According to rMS-RPBEl, Sr2TeSe2 in I4/mmm (at 4 GPa) has an effective mass of electrons of 0.32 mₑ.

At the r2SCAN level, ordered Ga$_{0.75}$Al$_{0.25}$N in P3m1, trigonal (+1.6% uniaxial strain along [0001], other dimensions held) shows an effective mass of electrons of 0.21 mₑ.

According to HSE06+D3(BJ), C6H6 in Pbca (+2.25% biaxial strain in the (010) plane, other dimensions held) (remark: doubtful: the cell isn't fully relaxed) has an effective mass of electrons of 1.82 mₑ.

According to r2SCAN+rVV10, C$_{34}$H$_{16}$ in P2$_1$/c, monoclinic (-2.25% biaxial strain in the (001) plane) has an effective mass of electrons of 1.12 mₑ.

At the r2SCAN level, ZrTiO4 in Pmmm (remark: doubtful) shows an effective mass of electrons of 0.96 mₑ.

According to TPSS, Ba$_3$CdO$_4$ in Cmmm, orthorhombic (on the lattice of Ba3SrO4) has an effective mass of electrons of 0.31 mₑ.

According to HSE06, B$_3$Ga$_4$N$_7$ in R3m, rhombohedral has an effective mass of electrons of 0.47 mₑ.

According to HSE06, GeN$_8$Si$_2$Zr$_3$ in Cm, monoclinic (at 10 GPa) has an effective mass of electrons of 0.30 mₑ.

At the r2SCAN level, Ba$_4$O$_{12}$RuSn$_2$Ti in R$\bar{3}$m, rhombohedral (remark: doubtful) shows an effective mass of electrons of 3.95 mₑ.

According to vdW-DF-cx, HgTlN3O6 in R3 has an effective mass of electrons of 0.50 mₑ.

According to LDA, Cd2Zn5S7 in R3m has an effective mass of electrons of 0.16 mₑ.

According to SG4, Cl$_7$InSe in P1, triclinic (remark: doubtful) has an effective mass of electrons of 3.96 mₑ.

At the r2SCAN level, O$_2$Sr in C2/c, monoclinic (+0.75% shear strain between [010] and [001]) (remark: doubtful: the differences between the cells may be largely numerical noise or rounding) shows an effective mass of electrons of 1.05 mₑ.

At the r2SCAN+rVV10 level, CuF$_6$Rb in R$\bar{3}$, rhombohedral (remark: doubtful) shows an effective mass of electrons of 4.79 mₑ.

At the GFN1-xTB (tight binding) level, TiSSe in I212121 (+2% uniaxial strain along [010]) (remark: doubtful: it relaxed to a cell whose proportions differ from the given one's by over 8%) shows an effective mass of electrons of 2.95 mₑ.

At the HISS level, Lu$_2$NiO$_4$ in Fmmm, orthorhombic shows an effective mass of electrons of 0.38 mₑ.